Simulation summary

Crystal	Symmetry	Case	Functional	Energy relative to the unstrained cell [meV/atom]	Shear stress [GPa]
tetragonal digallium pentatelluride (Ga$_2$Te$_5$)	#87	+2.4% [001]/[110] shear strain	r2SCAN	0.933	0.384